crystal  symmetry  method  volume [Å³ per atom]
W5Ta  P4/mmm  PBEsol  16.0